When Al₃NiCo₂ (space group P3m1) is calculated with TPSS, the electronic density of states near the Fermi level (within about 0.2 eV) is 0.783 states/eV per atom, the spin polarisation near the Fermi level is -38.99 % and the max. atomic spin moment ms is 1.905 Bohr magnetons.
We ran MACE-MPA-0+D3(BJ) (machine-learned potential) on C₄H₉NO₄Se (space group Pc) (P = 2 GPa) and found that its volume is 9.4 Å³ per atom.